With PBEsol, with the gap widened to HSE06's, we obtain for monoclinic Cu2Al2Te3Se (C2) an optical dielectric constant ε_∞ with the gap opened to match HSE06 of 7.9 and a static dielectric constant ε_0 with a scissor correction to the HSE06 gap of 9.5.